HSEsol gives alpha-O₄SnW a theoretical energy gap of 2.13 eV. In the lab, it shows a band gap of 1.7 eV (α, approximate).
r2SCAN gives Ag₂AlGaSe₆Zn₂ [P1] a hole effective mass m_h* harmonically averaged over directions of 0.895 m_0.
r2SCAN predicts that Zr3Pt2NiGe3 [P3m1] (+1% biaxial strain in the (11-20) plane, other dimensions held) has a hole effective mass m_h* harmonically averaged over directions of 0.469 m_0, a ΔE vs. the undeformed cell of 4.043 meV per atom and a mean in-plane stress (negative in compression) of 3.381 GPa.
r2SCAN gives V4ZnC2As [P-6m2] an a-axis length of 3.012 Å, a unit-cell parameter c of 12.05 Å, a crystal density of 6.455 g/cm^3, a mean nearest-neighbour distance of 2.175 Å, a smallest first-neighbour distance of zinc of 2.736 Å and a longest Zn bond length in the first coordination shell of 3.012 Å.
PBEsol predicts that intermetallic Mg₃RuAu₂ [P4/mmm] has a formation energy from the elements of -0.31 eV/atom.
HSEsol gives B₃Ca₅FO₉ [Cm] a theoretical minimum direct band gap of 5.852 eV and a median of the energy distribution of optical transitions of 12.21 eV.
r2SCAN gives intermetallic La₃Au₃Bi₄ [I4̄3d] an a-axis length of 10.39 Å, a crystal density of 10.91 g/cm^3 and a mean nearest-neighbour distance of 2.999 Å.
rMS-RPBEl predicts that cadmium tin selenide (CdSn₄Se₅) [I4/m] (under biaxial strain of -0.75% in the (001) plane) (remark: doubtful: so small a gap may close between the k-points) has a theoretical energy gap of 0.02 eV.
HSE06 gives calcium bismuth oxide (Ca₅Bi₂O₂) [P4/mmm] (under biaxial strain of +2.4% in the (001) plane) a theoretical energy gap of 1.59 eV.
PET-OMat-S (machine-learned potential) predicts that NiWAs2 [P63/mmc] has a compression modulus of 156 GPa.
LAK gives intermetallic TiW₂Mn [P4/nmm] a formation energy from the elements of 0.11 eV/atom.
PBEsol+SOC predicts that iron platinum silicide (FePtSi) [P6₃/mmc] has a net magnetization of 0.78 μB/atom.
r2SCAN gives K2H2Te [C2/c] an elastic Debye temperature θ_D of 147.2 K.
LDA predicts that intermetallic Rh₃Ni [R3̄m] has a net magnetization of 0.14 μB/atom.
r2SCAN predicts that ordered Ge₀.₅Si₀.₅O₂ [P1] has a crystal density of 2.465 g/cm^3 and a mean nearest-neighbour distance of 1.645 Å.
r2SCAN predicts that β-cristobalite SiO2 [I-42d] (+2.25% shear strain between [100] and [001]) (remark: doubtful) has a hole effective mass m_h* harmonically averaged over directions of 3.168 m_0.